First-principles data

According to PBEsol, intermetallic Ti5Ru3 in #123 has an energy of formation of -0.59 eV per atom.